DFT results

r²SCAN run on ordered Ta₀.₅Nb₀.₅As (space group Imm2, no. 44), +0.5% biaxial strain in the (001) plane finished: longest distance from Nb to its first shell of neighbours = 2.633 Å, strain normal to the (001) plane = -0.464 %
PBEsol run on fergusonite NbLaO₄ (space group C2/c, no. 15), +0.5% biaxial strain in the (010) plane finished: longest distance from Nb to its first shell of neighbours = 1.928 Å, strain normal to the (010) plane = -0.445 %
PBE+D3(BJ) run on W₃NbS₃Se₅ (space group Pm, no. 6), +3.6% biaxial strain in the (001) plane finished: longest distance from Nb to its first shell of neighbours = 2.615 Å, strain normal to the (001) plane = -1.111 %
r²SCAN run on Co₅RuTaNb (space group Pmm2, no. 25), at 5 GPa finished: longest distance from Nb to its first shell of neighbours = 2.605 Å, change in volume = -1.791 %
PBE run on NbFeBa₂O₆ (space group Amm2, no. 38), +0.8% biaxial strain in the (001) plane finished: longest distance from Nb to its first shell of neighbours = 2.095 Å, strain normal to the (001) plane = -0.439 %
PBEsol run on NbMo (space group Cmmm) finished: longest distance from Nb to its first shell of neighbours = 2.779 Å
PBEsol run on NbInO₄ (space group Cmmm, no. 65) finished: longest distance from Nb to its first shell of neighbours = 2.014 Å
PBE run on WNbO₄ (space group Cmmm, no. 65), -1.6% uniaxial strain along [100] finished: longest distance from Nb to its first shell of neighbours = 2.066 Å, mean transverse strain = 0.328 %
r²SCAN run on Nb₇HfC₂N₆ (space group Pmm2, no. 25), -2.4% biaxial strain in the (100) plane finished: longest distance from Nb to its first shell of neighbours = 2.243 Å, strain normal to the (100) plane = 0.944 %
PBE run on TiNb₂Ta₂C₅ (space group Cm, no. 8), -2.4% biaxial strain in the (010) plane finished: longest distance from Nb to its first shell of neighbours = 2.253 Å, strain normal to the (010) plane = 1.487 %
PBE run on Mo₂WNb (space group P2/m, no. 10), -1% biaxial strain in the (001) plane finished: longest distance from Nb to its first shell of neighbours = 2.810 Å, strain normal to the (001) plane = 1.024 %
PBE+D3(BJ) run on Pt₃NbS₆Se₂ (space group P2/m, no. 10), -3% biaxial strain in the (100) plane finished: longest distance from Nb to its first shell of neighbours = 2.477 Å, strain normal to the (100) plane = 4.032 %
PBE+D3(BJ) run on Nb₂NiS₅ (space group Cmcm, no. 63), -1.5% biaxial strain in the (010) plane finished: longest distance from Nb to its first shell of neighbours = 2.727 Å, strain normal to the (010) plane = 1.104 %
LDA run on Nb₂TaSrO₆ (space group Amm2, no. 38) finished: longest distance from Nb to its first shell of neighbours = 2.166 Å
PBE run on B-Nb₂O₅ (space group C2/c, no. 15), +1% uniaxial strain along [010] finished: longest distance from Nb to its first shell of neighbours = 2.245 Å, mean transverse strain = -0.276 %
r²SCAN run on Ta5Nb (space group P2/m), +1% biaxial strain in the (001) plane finished: longest distance from Nb to its first shell of neighbours = 2.894 Å, strain normal to the (001) plane = -1.072 %